DFT results

Calculations on the gas-phase dissociative ionization e⁻ + SiCl(OEt) → SiCl + OEt⁺ (rearranged) + 2 e⁻ with B2GP-PLYP-D3(BJ)//ωB97X-D3(BJ) (remark: not checked against measurements) yield a 0 K thermochemical limit for the reaction of 11.09 eV.
Calculations on a fluorine interstitial defect in monoclinic HfO2 (spin state with total moment 1 μB for defect charge 0 and 0 μB for defect charge -1, metastable form of the defect at charge -1) with DD-r²SCAN (remark: such values missed their lab check) yield an E_rel (q = 0, from the q = -1 geometry) of 1.61 eV, a S (q = 0, from the q = -1 geometry) of 54, an effective phonon energy at charge 0, 0/-1 configuration coordinate of 26 meV, an E_rel (q = -1, from the q = 0 geometry) of 1.92 eV, a S (q = -1, from the q = 0 geometry) of 60 and an effective phonon energy at charge -1, 0/-1 configuration coordinate of 29 meV.
With r²SCAN, we obtain for a Zn atom (bonded to 4 O; 3.60 Å from the defect) at interstitial H (charge -1; as a hydroxyl; nearest metals Zn at 2.4 Å, Zn at 2.5 Å, In at 2.7 Å, In at 2.8 Å and Ga at 3.2 Å) in amorphous InGaZnO4 (cooled at 270 K/ps) (remark: not checked against measurements; a learned potential made the glass; metals trap two of the electrons, and in HSE06 such forms are almost never as stable as charge +1; without the cell's charged background, about 0.2 eV higher per unit of positive charge; with the core hole its sign may differ) an initial-state zinc 1s core-electron binding energy minus its mean value in the film without defects of -0.13 eV and a Zn 1s binding energy shift in the initial-state approximation, relative to the same atom without the defect of -0.14 eV.
Calculations on an In atom (bonded to 5 O at 2.02 to 2.32 Å; 2.5 Å into the amorphous InGaZnO4 from the interface) in a stack of amorphous Al2O3 on amorphous InGaZnO4 with r²SCAN ΔSCF on HSE06 geometries (remark: atoms' shifts narrowly missed their lab check; one small model of the interface) yield an In 3d XPS peak shift towards higher binding energy from the average position inside the amorphous InGaZnO4 of -0.50 eV.
With RPBE, we obtain for Ga2O3 (C2/m) (monoclinic β-gallia structure, b < c < a, β = 104°, isotropic in-plane tensile strain in (010), stress-free along the normal) (remark: not checked against measurements; the structure may change to another form before the highest stress; in r2SCAN an instability sets in before the peak) a biaxial σ_ideal (true stress, first peak) of 16.7 GPa and an in-plane equibiaxial strain ΔL/L0 at the stress peak of 14 %.
With HISS, we obtain for Sn on Ge's site next to interstitial H in diamond-cubic Ge (Fd-3m) (net spin 0 μB at charge +1 and 1 μB at charge 0, in a metastable form at charge 0) (remark: one charge is never the lowest (negative U); the pair isn't bound at some charges; such values missed their lab check) a Franck-Condon photoionization energy for electron release from charge 0 of 0.20 eV and a vertical emission energy for radiative hole capture at charge state 0 of 0.86 eV.
Calculations on a C atom (bonded to 3 H and C) of intact adsorbed acetic acid on uncovered (111) face of rhodium (coverage = 1.01/nm2) with PBEsol ΔSCF on r²SCAN+rVV10 geometries (remark: not checked against measurements; the hole is probably overscreened in this small cell; a charge-transfer final state, so the main line may lie higher) yield a binding-energy shift ΔEB of the C 1s level from that of C bound to 3 H and one C in gaseous AcOH after addition of the adsorbate-free surface's work function φ of -0.56 eV.
With rev-vdW-DF2 with HSE06 band edges, we obtain for a substitutional platinum impurity at the indium site in zinc-blende InAs (each chemical potential set to the energy per atom of the pure element) (remark: not checked against measurements) a formation energy with the Fermi level at midgap of 1.21 eV and an equilibrium charge state for a mid-gap Fermi level of 1 e.
With LDA, we obtain for Zr-doped rutile TiO2 (6 Zr replacing Ti in 8 formula units) (Cm (No. 8), one SQS, σij = 0, ideal rutile frame with a ≤ b) (remark: not checked against measurements; undoped rutile TiO2 comes out much too soft; includes local shifts around the defects) an average polar displacement of Ti along a of 0.089 angstrom, an average b-axis polar displacement of titanium atoms of 0.089 angstrom and an avg. Ti polar shift ∥ c of 0.006 angstrom.
Calculations on dissociative electron attachment to gas-phase PFBr2 yielding F⁻ and PBr2 with B2GP-PLYP-D3(BJ)//ωB97X-D3(BJ) (remark: not checked against measurements) yield a 0 K thermochemical limit for the reaction of 1.44 eV.
Calculations on the Si–N bond-breaking reaction between NH3 and Si(NH2)2(OH)-NHSiH3 (silicon nitride in the cluster approximation) under aqueous conditions (explicit solvation by 3 further H2O, 1 mol dm⁻³ etchant, by an associative mechanism) with ωB97M-V/SMD//B3LYP-D4 (remark: this method missed its lab check) yield a ΔG(isolated reactants → Si–N cleavage TS4) at 25 °C of 81.6 kJ/mol and a ΔG of the product complex vs. separated reactants (25 °C) of 15.5 kJ/mol.
Calculations on an isolated I⁰–Au⁰ atom pair (pair energy minus the sum of the isolated-atom energies, lowest state found) with scalar-relativistic r²SCAN (remark: not checked against measurements) yield an interaction potential at an internuclear distance of 0.9 Å of 549.8 eV, an interaction potential at an internuclear distance of 1 Å of 347.9 eV, an interaction potential at an internuclear distance of 1.1 Å of 220.5 eV, an interaction potential at an internuclear distance of 1.2 Å of 140.1 eV, an interaction potential at an internuclear distance of 1.3 Å of 89.19 eV and an interaction potential at an internuclear distance of 1.4 Å of 56.67 eV.
With LAK + Landauer transport, we obtain for the fcc copper (111) junction containing 7.5 nitrogen atoms per square nanometre at the interface (from the lower lead upward, close-packed rows aligned, the leads mutually twinned) (remark: the same calculation in r2SCAN missed its lab check on sharp joins of pure metals; an idealized interface; a lower structure may exist) an areal resistance of 1.49 fΩ m², a mean electron reflection probability of 62.5 % and a G/A (Landauer) of 0.4193 ×10¹⁵ S/m².
With optB88-vdW//rev-vdW-DF2, we obtain for the decomposition of the BH adsorbate to B and H adatoms on molybdenum (111) (remark: not checked against measurements) a ΔE_rxn (species adsorbed separately) of 0.07 eV.
Calculations on the aqueous half-reaction [VF4(H2O)2]⁻ + e⁻ ⇌ [VF4(H2O)2]²⁻ with ωB97M-V/SMD//B3LYP-D4 with 12 explicit outer waters (remark: the method's mean absolute error on like measurements is 0.19 V) yield an E°_red (vs. SHE) of -1.03 V.
Calculations on the gas-phase dissociation [(CuI)2]⁺ → CuI⁺ + CuI with ωB97M-V//ωB97X-D3(BJ) (remark: not checked against measurements; includes a large, rough spin-orbit shift) yield a reaction energy for dissociation at 0 K of 2.36 eV.
With HSE06 on r²SCAN geometries, we obtain for an O atom (bonded to 1 In and 2 Ga; 3.79 Å from the defect) at an O vacancy holding one H (charge -1; as H on metal; the missing O was bonded to 2 In and 1 Zn; nearest metals In at 1.7 Å, In at 2.1 Å, Zn at 2.1 Å, In at 3.4 Å and In at 3.5 Å) in amorphous phase of In-Ga-Zn-O with 4:2:3 cation stoichiometry (remark: such values missed their lab check; a learned potential made the glass; metals trap two of the electrons, and in HSE06 such forms are almost never as stable as charge +1) an oxygen-17 quadrupolar coupling C_Q of 3.95 MHz.
With r²SCAN-D4//ωB97X-D3(BJ), we obtain for the gas-phase dissociation BCl(OtBu) → B(OtBu) + Cl (remark: not checked against measurements) a ΔE_diss(0 K) of 3.50 eV.
Calculations on the reaction OH(surface) + HF(g) → F(surface) + H2O(g) on hydroxyl-terminated anatase-phase TiO2(001) carrying 4.7 singly coordinated OH groups per nm², after 0.8 OH groups per nm² were each replaced by one F (1.28 nm² surface cell) with HSE06//r²SCAN+rVV10 (remark: not checked against measurements) yield a mean energy of reaction for building up this coverage from zero of -0.48 eV.
Calculations on substitutional tin adjacent to a nitrogen interstitial defect in diamond cubic Si (Fd-3m) (Cs-symmetric defect, net charge +1) with PBEsol at r²SCAN's lattice (remark: the structure may be metastable in r2SCAN) yield a N–Si separation averaged over 3 neighbours of the defect's nitrogen atom (64-site supercell, single-k-point sampling) of 1.745 angstrom.
Calculations on vacancy-compensated Mg-doped Pca2₁ ZrO2, Mg on 3.12% of cation sites and vacancies on 1.56% of O sites ((001) film, in-plane biaxial strain +2%, a single quasi-random Zr31MgO63 configuration, best (lowest) unconstrained path found for reversing P in 32 f.u.) with HSE06 on r²SCAN+rVV10 geometries (remark: not checked against measurements; the path passes a structure below both polar states; its saddle is one of uniform reversal) yield a ferroelectric switching barrier of 9.3 meV per formula unit.
Calculations on Zr(NMe2)4 adsorbed on dried amorphous SiO2, with strained, exposed Si and 1.4 free OH per nm² (coverage 0.69 per nm², intact) with RPBE-D3//r²SCAN+rVV10 (remark: the same calculation in r2SCAN+rVV10 missed its lab check; one small patch, and a learned potential made the glass; the surface is metastable, as it has a lower form) yield a ΔE_ads (negative means binding) of -3.39 eV.
With TASK, we obtain for oxygen interstitial close to the amorphous SiO2/amorphous InGaZnO4 interface (defect 6.2 Å deep in amorphous InGaZnO4 from interface 2, attached to 1 In, 1 O and 1 Zn when its charge is +2, to 2 Ga, 1 In and 1 Zn when it is -2) (remark: one site in one model; the glass itself may hold the carrier; the defect moves or rebonds away from this site; not converged with the cell's size; an unsure charge correction; the same calculation in HSE06 missed its lab check) a thermodynamic transition level ε(+2/0) relative to the valence band maximum of amorphous InGaZnO4 of 0.25 eV.
With r²SCAN+rVV10, we obtain for the 180° ferroelectric domain wall parallel to (010) in the polar orthorhombic (Pca2_1) phase of Hf0.5Zr0.5O2 (with the tetragonal pattern reversed and the polar layers shifted by half a cell, cations ordered in planes that alternate along c, at +2% biaxial strain across the polar axis) a mean bond distance around Hf atoms in the domain interior of 2.164 angstrom, a mean bond distance around Zr atoms in the domain interior of 2.180 angstrom, a mean bond length of Hf at the wall of 2.166 angstrom, a mean bond length of Zr at the wall of 2.181 angstrom, a mean hafnium bond length at the transition state of the moving domain wall of 2.185 angstrom and a mean zirconium bond length at the transition state of the moving domain wall of 2.166 angstrom.